crystal; symmetry; case; theory; remark; IP [eV]
(010)-oriented orthorhombic ordered Mg0.5Zn0.5O surface; Pmc21; 17.0 Å thin film; HSE06@PBE; -; 7.8
brucite MgH2O2; P-3m1; sheet, 3 layers; PBEsol+D3; -; 4.4
MoSeTe; P63mc; sheet, 3 layers; PBE; doubtful; 5.5
monoclinic SnTiHf2S8; Pm; 2D sheet, 2 ML; HSE03; doubtful; 6.8